[r2SCAN meta-GGA] InGaZnO₄ quenched into the amorphous state at 270 K ps⁻¹, O atom (bonded to 2 In and 2 Ga; to 1 In and 2 Ga without the defect; 2.90 Å from the defect) at interstitial H (charge -1; as H on metal; nearest metals Ga at 1.6 Å, Zn at 2.3 Å, Zn at 2.5 Å, In at 3.1 Å and Ga at 3.1 Å) (remark: not checked against measurements; a learned potential made the glass; usually not the lowest form at this charge; without the cell's charged background, about 0.2 eV higher per unit of positive charge; with the core hole its sign may differ): O 1s binding energy shift in the initial-state approximation, relative to the O mean in the pristine film = 0.68 eV, O 1s binding energy shift in the initial-state approximation, relative to the same atom without the defect = -0.24 eV